Simulation summary

ZnIn2HfO6 (P-6m2) was studied in SevenNet-l3i5 (machine-learned potential), where its softest optical mode frequency at q = 0 (negative if unstable) equals -33.35 cm-1. Within rigid-ion Morse (force field), cubic strontium titanium oxide (+1% uniaxial strain parallel to [110]) is found to have a softest optical mode frequency at q = 0 (negative if unstable) of 163.3 cm-1. Pb2BiTaO6 (Pmna) was studied in MACE-MPA-0 (machine-learned potential), where its softest optical mode frequency at q = 0 (negative if unstable) equals -180.5 cm-1. Within Stillinger-Weber (force field), tetragonal Zn2STe (P-4m2) ((110) biaxial strain, ε = -1.5%) is found to have a softest optical mode frequency at q = 0 (negative if unstable) of 121.1 cm-1. InN (F-43m) (-1.5% uniaxial strain along [110]) was studied in PET-OMat-S (machine-learned potential), where its softest optical mode frequency at q = 0 (negative if unstable) equals 434.9 cm-1. An atomically thin sheet of HfSSe (in-plane strain: +2.4%, biaxial) was studied in PW91, where its softest optical mode frequency at q = 0 (negative if unstable) equals 98.58 cm-1. Within PET-MAD-S 1.6 (machine-learned potential), orthorhombic In5Ga3N8 (Cmm2) is found to have a softest optical mode frequency at q = 0 (negative if unstable) of 96.83 cm-1. monoclinic Pt5CoSi2Ge (Pm) was studied in MACE-MPA-0 (machine-learned potential), where its softest optical mode frequency at q = 0 (negative if unstable) equals 45.48 cm-1. Within PBE, WO3 (P4/nmm) (+2% uniaxial strain along [110]) is found to have a softest optical mode frequency at q = 0 (negative if unstable) of -297.9 cm-1. Within PBE+D3(BJ), a sheet of C is found to have a softest optical mode frequency at q = 0 (negative if unstable) of 875.2 cm-1. trigonal LiZnSn2 (P-3m1) was studied in MACE-MPA-0 (machine-learned potential), where its softest optical mode frequency at q = 0 (negative if unstable) equals 68.24 cm-1. Within rigid-ion Morse (force field), monoclinic scandium orthoaluminate (Cm) is found to have a softest optical mode frequency at q = 0 (negative if unstable) of -27.42 cm-1. Within MACE-MPA-0 (machine-learned potential), monoclinic Pt3Pd2Ni3Si4 (Pm) is found to have a softest optical mode frequency at q = 0 (negative if unstable) of 50.73 cm-1. Within PET-MAD-S 1.6+D3(BJ) (machine-learned potential), rhombohedral Li5NCl2 (R-3m) is found to have a softest optical mode frequency at q = 0 (negative if unstable) of 112.4 cm-1. tetragonal PbGe3 (P-4m2) was studied in PBEsol, where its softest optical mode frequency at q = 0 (negative if unstable) equals 41.48 cm-1. monoclinic Zn2SnGeN4 (Pc) was studied in PBEsol, where its softest optical mode frequency at q = 0 (negative if unstable) equals 107.7 cm-1.